B3LYP-D4/C-PCM run on the first transition state in the aqueous cleavage of the Si-O bond of SiF3-OZr(OH)3 (a cluster model of a silicate of Zr) by H3PO4, 3 further explicit waters, etchant at 1 mol/L, associative path; at this point: Si-O forms finished: internuclear distance of the scissile Si–O bond to the leaving group = 1.569 Å, abs(ν_imag) = 57 cm^-1, silicon–oxygen separation along the forming bond = 2.606 Å, ∠(incoming group···central atom–leaving group) = 84 °
CCSD(T)//ωB97X-D3(BJ) run on gaseous Nb(NtBu)(OH), name: (tert-butylimido)(hydroxo)niobium (remark: not checked against measurements; a ground state's spin is unsure; spin-contaminated) finished: VEA = 0.82 eV
HSE06 on r2SCAN geometries run on amorphous In-Zn oxide (In:Zn = 2:1), Zn atom (bonded to 4 O; 3.00 Å from the defect) at interstitial H (charge -1; as H on metal; nearest metals Zn at 1.6 Å, Zn at 2.2 Å, Zn at 2.7 Å, In at 2.8 Å and Zn at 3.0 Å) (remark: such values missed their lab check; a learned potential made the glass; usually not the lowest form at this charge; includes a lasting rearrangement of the glass) finished: ⁶⁷Zn NMR quadrupolar coupling parameter C_Q = 23.0 MHz
LAK on r2SCAN geometries run on amorphous Ga₂O₃, O atom (bonded to 3 Ga at 1.85 to 1.89 Å) (the lower in coupling of 2 such), quenched structure 8, no defects (remark: such values missed their lab check; a learned potential made the glass) finished: ¹⁷O quadrupolar coupling constant C_Q = 5.92 MHz
ωB97M-V//ωB97X-D3(BJ) run on gaseous Ti(NCO)(NMe2)3, name: tris(dimethylamido)(isocyanato)titanium (remark: not checked against measurements) finished: first vertical ionization energy = 8.23 eV, IP_ad = 7.38 eV, adiabatic electron affinity (AEA) = 1.01 eV, VDE (anion) = 1.67 eV
ωB97M-V/C-PCM//B3LYP-D4 run on aqueous-phase F⁻ plus NH₄⁺ step cleaving the Ge-Ge bond of GeH(GeH₃)₂-GeH₃ (cluster representation of germanium), 3 additional explicit water molecules, 1 M preassociated etchant, direct pathway without adduct formation (remark: this method missed its lab check) finished: ΔGRC relative to isolated reactants (T = 25 °C) = 49.2 kJ mol⁻¹, ΔG(separated reactants → intermediate) at 25 °C, with the bond cleaved and a new substituent on the central atom = 152.6 kJ mol⁻¹, G(TS2) − G(separated reactants) for the Ge–O bond-forming and H-transfer step at 25 °C = 154.4 kJ mol⁻¹, product-complex free energy at 25 °C, referenced to the free reactants = 75.1 kJ mol⁻¹
r2SCAN+rVV10 on r2SCAN geometries run on nickel interstitial in amorphous Nb₂O₅, charge state 0, averaged over cells (remark: not checked against measurements; a learned potential made the glass; charge or spin leaves the guest in some cells; an electronic state is unsure) finished: migration energy barrier to a distance of 10 Å, referenced to the lowest site = 1.12 eV
DFT (PBEsol) run on layered hexagonal (held flat) GaN with In on 8.33% of the cation sites, clamped to the wurtzite phase's (0001) plane at +2% biaxial strain, one quasi-random Ga44In4N48 cell (remark: not checked against measurements) finished: film energy relative to the wurtzite-type film = 450.4 meV per formula unit
DD-r2SCAN run on 4H-silicon carbide, C_Si-Si_C pair, ground-state structure at each charge state q (remark: not checked against measurements) finished: minimum eigenvalue of the elastic dipole tensor P(q = +1), electron chemical potential at the VBM (positive for a defect that expands the host) = -0.6 eV, intermediate principal value of the elastic dipole tensor (positive = expansive) for charge state +1, Fermi level at the VBM = 6.3 eV, elastic dipole tensor, max. principal value (q = +1, EF at VBM, > 0 for expansion) = 10.9 eV
r2SCAN meta-GGA run on Zn2SnO4 in P4122, interstitial Cu finished: Q_Bader(Cu), q = +3 = 1.24 e, Q_Bader(Cu), q = +2 = 1.16 e, Q_Bader(Cu), q = +1 = 0.67 e
r2SCAN-D4//ωB97X-D3(BJ) run on gaseous FeI2(CO), name: carbonyldiiodoiron (remark: not checked against measurements; this method's vertical and adiabatic electronic energies are in an impossible order, so at least one is poor) finished: first vertical ionization energy = 8.49 eV, adiabatic ionization energy (rearranged cation) = 8.81 eV
r2SCAN+rVV10//rev-vdW-DF2 run on reaction Ru(hfac)2(CO)2* → Ru(hfac)(CO)2* + hfac* on Ru(0001) precovered with 5.0 O per nm², 1.59 nm² cell, hfac: hexafluoroacetylacetonate (remark: the same calculation in rev-vdW-DF2 missed its lab check on clean surfaces' barriers; the barrier may be too high, as the path starts above the reactants' lowest state; any barrier to entering the layer is left out; DFT didn't follow the whole path) finished: TS energy vs. gas-phase reactant = -1.93 eV
HSE06 on r2SCAN geometries run on amorphous oxide with a metal composition of In:Ga:Zn = 2:1:1, O atom (bonded to 3 In and 1 Zn; 2.33 Å from the defect) at an O vacancy (charge +2; the missing O was bonded to 3 In and 1 Ga; nearest metals In at 2.2 Å, In at 2.3 Å, Ga at 2.4 Å, In at 2.5 Å and In at 3.3 Å) (remark: such values missed their lab check; a learned potential made the glass) finished: ¹⁷O quadrupolar coupling constant C_Q = -3.30 MHz
PBE0-D4//rev-vdW-DF2 run on gaseous Zn4(C5H9O)4(Et)4 in the saturated vapor over solid Zn4(C5H9O)4(Et)4 (C5H9O has SMILES [O-]CC1CCC1), molecular solid crystallizing in I41/a, primitive cell containing 2 formula units (remark: the same calculation in rev-vdW-DF2 missed its lab check on differences between like compounds; melting and decomposition are ignored; this method overstates metal-organics' vapor pressures, on average over tenfold) finished: mole fraction at the temperature giving a vapor pressure of 1 Torr = 1
r2SCAN on r2SCAN+rVV10 geometries run on (101) surface of α-cristobalite SiO₂ with a single-silanol density of 4.9 nm⁻², F atom (in HF, which has no bond to the surface; bonded to H; accepting 2 H bonds from O, donating an H bond to O) of reacted atomic F (turned into HF (with H from the slab, with no bond to the surface)), surface coverage 0.61 nm⁻² (remark: other products may be lower) finished: Bader atomic charge q(F) in the electronic ground state = -0.81 e
DFT (PBEsol) run on wurtzite AlN with Zr on 6.25% of the cation sites and compensating vacancies on 2.08% of the cation sites, (0001) film at 0% biaxial strain, one quasi-random Al44Zr3N48 cell, lowest unconstrained path found for polarization reversal in 48 formula units (remark: not checked against measurements) finished: energy barrier to polarisation reversal, ΔEb = 78.9 meV per formula unit